First-principles data

compound	symmetry	system	functional	mean surface energy [J/m²]	mean tensile surface stress averaged over directions [N/m]
CuHg2BSe4(102) surface	I-4, tetragonal	terminated by half a plane of Se over CuHg2BSe and, on the other side, terminated by half a plane of Se over 2 Se	r²SCAN	0.34	0.2